When MnO₇Si₂Yb [C2] is calculated with HSE, the calculated E_gap is 2.59 eV.
We ran r²SCAN on F₆K₂SnZn [R-3] and found that its K 3p PDOS per atom integrated over occupied states is 6.0, its VBM-referenced center of mass of the occupied K 3p partial DOS is -12.78 eV, its Zn 3d PDOS per atom integrated over occupied states is 10, its VBM-referenced center of mass of the occupied Zn 3d partial DOS is -4.76 eV, its Sn 5s PDOS per atom integrated over occupied states is 1.8 and its VBM-referenced center of mass of the occupied Sn 5s partial DOS is -3.67 eV.
We ran r2SCAN+rVV10 on NaC10NF14 [P-1] and found that its formation energy from the elements is -1.23 eV/atom.
When AuBa₂PdSb₂ [P-6m2] is calculated with r2SCAN+rVV10, the closest Au–Sb contact distance is 2.69 Å, the closest Pd–Sb contact distance is 2.69 Å and the closest Ba–Pd contact distance is 3.57 Å.
We ran r²SCAN on SiY₃Zn₃ [Imm2] and found that its EFG tensor eigenvalue V_zz for Si is -1.34 ×10²¹ V/m² and its EFG asymmetry parameter η at the Si site is 0.41.
When Cl₄InKMg [P2₁/m] is calculated with r2SCAN+SOC, the valence-band spin splitting is 0.00 meV, the valence-band spin-splitting constant is 0.00 eV Å, the spin splitting of the conduction band is 0.00 meV and the spin-splitting coefficient α_CB is 0.00 eV Å.
We ran r2SCAN+rVV10 on As₂BiSeY₄ [P2/m] and found that its calculated E_gap is 0.00 eV.
When BaCuGa₂Pd [P4/nmm] is calculated with r²SCAN, the unscreened plasma frequency is 4.53 eV, the r.m.s. Fermi speed is 6.05 ×10⁵ m/s, the ρ_0 × λ is 15.6 ×10⁻¹⁶ Ω m², the ω_p,min is 3.18 eV, the maximum plasma frequency is 5.07 eV and the resistivity scaling figure of merit ρλ for the best axis is 12.5 ×10⁻¹⁶ Ω m².
We ran r²SCAN on AuNTi₂V [P4/mmm] and found that its unscreened plasma frequency is 2.74 eV, its r.m.s. Fermi speed is 2.82 ×10⁵ m/s, its ρ_0 × λ is 20.2 ×10⁻¹⁶ Ω m², its ω_p,min is 2.64 eV, its maximum plasma frequency is 2.92 eV and its resistivity scaling figure of merit ρλ for the best axis is 17.0 ×10⁻¹⁶ Ω m².
We ran r²SCAN on Ga₂O₁₂Se₄Sr [P-1] and found that its average QTAIM atomic volume of Sr is 17.7 Å³, its average QTAIM atomic volume of Ga is 7.0 Å³, its average QTAIM atomic volume of Se is 14.8 Å³ and its average QTAIM atomic volume of O is 14.3 Å³.
When InSn2 [C2/m] is calculated with r²SCAN, the width of the energy range where the principal components of Re ε differ in sign is 0.00 eV and the absorptive part ε_2 of the interband dielectric function averaged from 800 to 2500 nm is 59.
We ran r²SCAN on Cu2ZnSnS4 [P-42m] and found that its conduction-band effective mass is 0.32 m_0.
We ran r²SCAN on ZnH₄C₄O₄ [C2/c] and found that its rigidity modulus is 7.8 GPa, its E is 19.9 GPa, its transverse contraction ratio is 0.28, its ρ is 2.24 g/cm^3, its hydrostatic bulk modulus is 6.8 GPa and its universal anisotropy index A^U is 20.
We ran r2SCAN+rVV10 on CuFr₂O₂Rb₂ [C2/m] and found that its unscreened free-carrier plasma energy ħω_p is 1.49 eV, its smallest principal value of unscreened ħω_p is 0.26 eV, its lowest plasmon energy is 1.11 eV, its threshold photon energy ħω_ib for interband absorption is 2.94 eV, its width of the transparency window above the plasmon is 1.84 eV and its fraction of incident sunlight absorbed by an opaque specimen is 81 %.
We ran r²SCAN on BaB6 [Pm-3m] and found that its DOS at the Fermi level is 0.010 per eV per atom.
When FeInNa₂O₄ [P2/m] is calculated with HSE, the calculated minimum vertical gap between the valence and conduction bands is 3.25 eV.
We ran r²SCAN on CaF₁₁Zr₂ [Ibam] and found that its calculated band gap of the insulating spin channel is 7.03 eV.
When Ho5YN6 [C2/m] is calculated with HSE (remark: 4f levels left out), the calculated minimum vertical gap between the valence and conduction bands is 1.39 eV.
We ran r²SCAN on F₁₂K₃Zn₄ [Im-3m] and found that its CIELAB lightness L* is 6, its CIE a* is 11, its colour coordinate b* is -8 and its C* is 14.
We ran r2SCAN+rVV10 on Mo2Te3S [P3m1] and found that its conduction-band effective mass parallel to the ab plane is 0.57 m_0.
When Fe₂Ta₃ [P4/mmm] is calculated with r²SCAN, the real permittivity ε′ at 633 nm is 1.5 and the dielectric loss factor ε″ at 633 nm wavelength is 22.
When Ti3RhPtIn3 [P-6] is calculated with r²SCAN, the DOS at E_F with SOC is 0.47 per eV per atom.
We ran r²SCAN on Rh₃Ti₅ [Im-3m] and found that its formation energy from the elements is -0.64 eV/atom.
We ran r²SCAN on titanite-type CaGe₂O₅ [C2/c] and found that its EFG tensor eigenvalue V_zz for Ca is 5.42 ×10²¹ V/m², its EFG asymmetry parameter η at the Ca site is 0.20, its absolute value of eQV_zz/h at the calcium nucleus is 5.35 MHz and its highest nuclear quadrupole resonance frequency of calcium is 1.14 MHz.